Calculated properties

Calculations on Al incorporated on the Si sublattice in zircon-type O₄SiZr (charge +1, spin 1, about C2 symmetry, nucleus: Si with 4 O at 1.62 to 1.63 Å, 3.28 Å from the atom with the most spin, mean of 2 alike) with HSE06 (remark: a lower, rearranged state exists; the isotropic part lacks core polarization) yield an A_iso(²⁹Si) of 1.75 MHz and a silicon-29 dipolar hyperfine coupling constant (A∥ − A_iso)/2 of -0.21 MHz. Calculations on the F-43m CdTe host with arsenic incorporated at 6.25% of the tellurium lattice positions (9.0×10²⁰ cm⁻³) (neutral dopants in a periodic supercell, lattice constants fixed at the undoped r2SCAN+rVV10 values, without SOC) with TASK on r²SCAN geometries (remark: not checked against measurements) yield a dopant-induced VB edge shift (host-core reference) of 0.132 eV, a spectral weight retained by the valence band edge of 93 %, an As contribution to the valence band maximum of 8.9 %, a ΔE_CBM (doped minus undoped, host cores aligned) of 0.026 eV, a CBM spectral weight of 100 % and a proportion of the CBM wavefunction residing on As of 2.9 %. Calculations on the elementary step H₂* → 2 H* on the Al/Sc-terminated (111) surface of Al₃Sc bearing 8.6 preadsorbed Cl per nm² (periodic surface cell of 1.16 square nanometres) with RPBE//rev-vdW-DF2 (remark: it binds differently on the clean surface) yield a TS energy shift, covered minus clean surface, gas-referenced of 0.49 eV. Calculations on a complex of S incorporated on the O sublattice and S incorporated on the O sublattice in low quartz (O₂Si) (charge +1, spin 1/2, about C2 symmetry, nucleus: O with 2 Si at 1.60 to 1.62 Å, 2.89 Å from the atom with the most spin, mean of 2 alike) with PBEsol on HSE06 geometries yield an isotropic hyperfine parameter a for ¹⁷O of -8.66 MHz, a ¹⁷O anisotropic HFCC A_aniso (A∥ = A_iso + 2A_aniso) of -4.37 MHz, a ¹⁷O nuclear quadrupole coupling e²Qq/h of -4.81 MHz and an atomic spin population (Voronoi partitioning) of 0.028 electrons.